| Formula | Space group | Case | Functional | Remark | Result | measured |
|---|---|---|---|---|---|---|
| CaZrPt6B | P4mm | - | WC | - | calculated band gap 0.00 eV | - |
| tetragonal barium metatitanate | P4mm | - | r²SCAN | - | calculated minimum vertical band gap 2.768 eV | smallest direct gap = 3.05 eV (tetragonal, single crystal, 298 K, from k^2 extrapolation, optical absorption edge) |
| tantalum titanium carbide Ta2TiC3 | P-3m1 | -2.4% strain applied along the [0001] axis | CHGNet 0.3.0 (machine-learned potential) | - | E(ε) − E(0) 3.759 meV/atom; uniaxial stress σ (positive in tension) -4.575 GPa | - |
| Au2AgIn2 intermetallic | P3m1 | at a pressure of 6 GPa | PBE+D3(BJ) | - | a-axis length 2.988 Å; c 24.42 Å; theoretical density 12.86 g/cm^3; mean nearest-neighbour distance 2.902 Å; minimum first-shell coordination distance d_min of Au 2.817 Å; longest Au bond length in the first coordination shell 2.998 Å | - |
| wurtzite SiGe | P63mc | - | PET-OMAD-S (machine-learned potential) | - | Hill-averaged shear modulus GH 47.13 GPa; E_VRH 117.3 GPa; energy relative to the R-3m phase 1.32 meV/atom | - |
| ZrN (zirconium(III) nitride) | P63/mmc | - | r2SCAN+rVV10 | doubtful | Fermi-surface average of vF 4.632 10⁵ m/s | - |
| EuIr2In9 intermetallic | P6/mmm | - | PBE+U | - | magnetization M 0.60 μ_B/atom | - |
| Pb2SnTiO6 | I4/m | +1% biaxial strain in the (100) plane | PBE | - | calculated minimum vertical band gap 2.128 eV | - |